Simulation summary

| Crystal | Case | Functional | Remark | Result |
|---|---|---|---|---|
| silicon | pair made of an oxygen interstitial defect and substitutional germanium (O_i–Ge_Si), charge 0, C1 but nearly Cs symmetry, local vibrational mode: the 2nd highest of 2, mostly of atoms other than the defect's O | PBEsol at r²SCAN's lattice | - | harmonic wavenumber (64-site cell, one k-point) 607 cm-1 |
| α-cristobalite SiO2(101) with 4.9 single silanols per nm² | band of the O-H stretch of OH bonded to Si (2 modes per cell) at the reacting site before the step O-H* + HfCp(NMe2)3 → O-Hf(C5H5)(NMe2)2* + HNMe2, 1.6 nm² cell | DFT-PBEsol | such values missed their lab check in r2SCAN+rVV10 | harmonic wavenumber (intensity-weighted mean) 3589 cm-1 |